Calculated properties

compound & space group & functional & remark & result \\
\hline
ZrVB$_4$ & P6/mmm & r²SCAN & doubtful: two programs disagree under PBEsol & extinction coefficient k at 589 nm 2.987 \\
Zr2TiO4 & Fmmm & r²SCAN & doubtful & extinction coefficient k at 589 nm 3.648 \\
pyrite-type stannic oxide & Pa-3 & M05-2X & doubtful & extinction coefficient k at 589 nm 0.000 \\
ZnCuMo$_2$O$_8$ & P-1 & HSE06 & - & extinction coefficient k at 589 nm 0.000 \\
Mn2Co2Ni5 & C2/m & PBEsol & doubtful: two programs disagree under PBEsol & extinction coefficient k at 589 nm 4.678 \\
Bi2Sb2SeTe5 & P2/m & B3LYP & doubtful & extinction coefficient k at 589 nm 2.781 \\
Sc$_2$In$_3$AlN$_6$ & P31m & MN15-L & doubtful & extinction coefficient k at 589 nm 0.198 \\
In$_2$Ag$_{12}$AlGa & I4/mmm & PBEsol & doubtful: two programs disagree under PBEsol & extinction coefficient k at 589 nm 4.178; refractive index at 193 nm 0.984 \\
ZrW2MoSe5S3 & Pm & rev-vdW-DF2 & doubtful & extinction coefficient k at 589 nm 0.759 \\
Mg2ZrAgAuGa2 & P2/m & r²SCAN & doubtful & extinction coefficient k at 589 nm 2.394 \\
V$_4$Se$_3$S & Pm & r²SCAN & doubtful: two programs disagree under PBEsol & extinction coefficient k at 589 nm 2.589 \\